Simulation summary

| Formula | Space group | Theory | Calculated E<sub>g</sub>,dir − E<sub>g</sub> (GLLB-SC) [eV] |
|---|---|---|---|
| ZnGaAsS | R3m | GLLB-SC | 0.00 |